ZnAg2GeS4 (space group I-4, No. 82), +0.75% (001) biaxial strain
functional: LDA
length of lattice vector a: 5.602 Å
length of lattice vector c: 10.31 Å
ρ_calc: 4.949 g/cc
mean nearest-neighbour distance: 2.302 Å
shortest center-to-vertex distance in the Ag coordination polyhedron: 2.457 Å
maximum first-shell Ag–neighbour separation r_max: 2.484 Å
experiment: unstrained ZnAg2GeS4 (tetragonal): density 4.6799 g/cm³ (calculated from X-ray cell)

AuNaBr3 (space group C2/m, No. 12)
functional: PBE
length of lattice vector a: 12.07 Å
lattice constant b: 7.770 Å
length of lattice vector c: 7.480 Å
ρ_calc: 4.728 g/cc
mean nearest-neighbour distance: 2.586 Å
interaxial angle β in the conventional cell: 113.0 degrees

Al4C2Ge (space group R3m, No. 160), P = 4 GPa
functional: PBE
length of lattice vector a: 3.193 Å
length of lattice vector c: 33.37 Å
ρ_calc: 3.458 g/cc
mean nearest-neighbour distance: 2.112 Å
shortest center-to-vertex distance in the Ge coordination polyhedron: 2.536 Å
maximum first-shell Ge–neighbour separation r_max: 2.536 Å

SnMnSrBaO6 (space group P3m1, No. 156)
functional: PBE
length of lattice vector a: 5.789 Å
length of lattice vector c: 5.266 Å
ρ_calc: 5.373 g/cc
mean nearest-neighbour distance: 2.111 Å

ordered Cd0.8Hg0.2Se (space group P3m1, No. 156), P3m1 ordering, 20% unlike pairs
functional: r2SCAN
length of lattice vector a: 4.352 Å
length of lattice vector c: 35.48 Å
ρ_calc: 5.965 g/cc
mean nearest-neighbour distance: 2.661 Å

ordered Ga0.5Al1.5O3 (space group R3, No. 146)
functional: LDA
length of lattice vector a: 4.795 Å
length of lattice vector c: 13.01 Å
ρ_calc: 4.741 g/cc
mean nearest-neighbour distance: 1.859 Å

TaGeSi (space group I4mm, No. 107)
functional: PBE
length of lattice vector a: 3.344 Å
length of lattice vector c: 8.379 Å
ρ_calc: 9.986 g/cc
mean nearest-neighbour distance: 2.733 Å
shortest center-to-vertex distance in the Ta coordination polyhedron: 2.722 Å
maximum first-shell Ta–neighbour separation r_max: 2.841 Å

Cr2PtSe2Te4 (space group P3m1), -1.5% biaxial strain in the (0001) plane
functional: rev-vdW-DF2
length of lattice vector a: 3.790 Å
length of lattice vector c: 16.98 Å
ρ_calc: 7.607 g/cc
mean nearest-neighbour distance: 2.610 Å
shortest center-to-vertex distance in the Te coordination polyhedron: 2.665 Å
maximum first-shell Te–neighbour separation r_max: 2.714 Å

NbRuSr2O6 (space group I4/m, No. 87), +1.5% (001) biaxial strain
functional: PBE
length of lattice vector a: 5.731 Å
length of lattice vector c: 7.966 Å
ρ_calc: 5.905 g/cc
mean nearest-neighbour distance: 2.141 Å
shortest center-to-vertex distance in the Ru coordination polyhedron: 2.008 Å
maximum first-shell Ru–neighbour separation r_max: 2.056 Å

Ga3P2N (space group Cc)
functional: PBEsol
length of lattice vector a: 6.259 Å
lattice constant b: 10.89 Å
length of lattice vector c: 6.210 Å
ρ_calc: 4.729 g/cc
mean nearest-neighbour distance: 2.096 Å
interaxial angle β in the conventional cell: 108.8 degrees

Zn2Hg3CdO6 (space group P3m1, No. 156)
functional: r2SCAN
length of lattice vector a: 3.424 Å
length of lattice vector c: 18.07 Å
ρ_calc: 8.516 g/cc
mean nearest-neighbour distance: 2.076 Å
shortest center-to-vertex distance in the Hg coordination polyhedron: 2.177 Å
maximum first-shell Hg–neighbour separation r_max: 2.273 Å

YAlO3 (space group R32), at 2 GPa
functional: PBEsol
length of lattice vector a: 5.321 Å
length of lattice vector c: 13.69 Å
ρ_calc: 4.865 g/cc
mean nearest-neighbour distance: 1.999 Å
shortest center-to-vertex distance in the Y coordination polyhedron: 2.126 Å
maximum first-shell Y–neighbour separation r_max: 2.374 Å
experiment: YAlO3 (orthorhombic perovskite, Pnma) at ambient pressure: density 5.35 g/cm³

Hf3Mo2CrN6 (space group P3m1)
functional: PBEsol
remark: not the ground state
length of lattice vector a: 2.956 Å
length of lattice vector c: 16.72 Å
ρ_calc: 11.33 g/cc
mean nearest-neighbour distance: 2.180 Å

MnCuSb (space group I-4m2, No. 119), +1.5% (110) biaxial strain
functional: PBEsol
length of lattice vector a: 4.234 Å
length of lattice vector c: 6.027 Å
ρ_calc: 7.387 g/cc
mean nearest-neighbour distance: 2.599 Å
shortest center-to-vertex distance in the Cu coordination polyhedron: 2.599 Å
maximum first-shell Cu–neighbour separation r_max: 2.599 Å

Au4AgIn2Sn (space group Pmm2), -1.5% uniaxial strain along [100]
functional: r2SCAN
length of lattice vector a: 3.552 Å
lattice constant b: 4.350 Å
length of lattice vector c: 10.68 Å
ρ_calc: 12.52 g/cc
mean nearest-neighbour distance: 2.810 Å
shortest center-to-vertex distance in the Ag coordination polyhedron: 2.845 Å

SnGaAlCd3O8 (space group Cm, No. 8), -2% (010) biaxial strain
functional: PBE
length of lattice vector a: 17.98 Å
lattice constant b: 3.451 Å
length of lattice vector c: 5.845 Å
ρ_calc: 6.284 g/cc
mean nearest-neighbour distance: 2.007 Å
shortest center-to-vertex distance in the Al coordination polyhedron: 1.859 Å